{"formula": "Li2PbRuCl8", "sg": "P-1", "xc": "r²SCAN+rVV10", "effective mass of electrons [m0]": 5.40}
{"formula": "Ra2CdMoO6", "sg": "Fm-3m", "xc": "r2SCAN", "effective mass of electrons [m0]": 1.90}
{"formula": "C6H10O3", "sg": "P-1", "xc": "r²SCAN+rVV10", "effective mass of electrons [m0]": 5.60}
{"formula": "Cs3KTe2O8", "sg": "P-3m1", "xc": "r2SCAN", "effective mass of electrons [m0]": 0.63}
{"formula": "Ba5Cd2Sb4O2", "sg": "C2/m", "xc": "r²SCAN+rVV10", "effective mass of electrons [m0]": 0.34}
{"formula": "LiCuCoF6", "sg": "P42nm", "xc": "r²SCAN+U", "effective mass of electrons [m0]": 9.20}
{"formula": "Bi2MgPdO6", "sg": "P21/c", "xc": "r2SCAN", "effective mass of electrons [m0]": 0.99}
{"formula": "C6H7NO3", "sg": "P21/m", "xc": "r²SCAN+rVV10", "effective mass of electrons [m0]": 3.10}